Computed values

Formula  Space group  Functional  Bulk modulus [GPa]
Nb2MoSi  P42/mmc  PET-OMat-S (machine-learned potential)  197
Y3MoO6  R-3  Hartree-Fock  163
BaLaPd2Ga2  P-3m1  PBEsol  62
FeCo4Pd3Pt2  Pmmm  EAM (force field)  202
Ti2GaC  R3m  PBEsol  149
Ta2Rh2In  I4/mmm  PBEsol  185
Sc4Cu3AgO8  R-3m  MACE-MPA-0 (machine-learned potential)  131
Ca9TeSe2C9  P-62m  PBEsol  61
Rh3Cu  I4/mmm  PET-OMat-S (machine-learned potential)  218
CsRbAg6TeS3  Cm  PBEsol  13
Cs2LiMnH6  P-3m1  PBEsol  18
Pt5S4Se6  P3m1  PET-MAD-S 1.6+D3(BJ) (machine-learned potential)  48